Calculated properties

At the DFT (PBEsol) level, Ti3In (Cmcm) shows a ΔHf of -0.2 eV per atom.